First-principles data

[rev-vdW-DF2//r2SCAN+rVV10] hydroxylated monoclinic HfO₂(-111) surface with 2.3 terminal and 2.3 bridging OH groups per nm², tricarbonyl(trimethylenemethane)ruthenium adsorbed, 1.31 nm² periodic slab model (remark: not checked against measurements): E_ads of the molecule (negative = bound) = -0.66 eV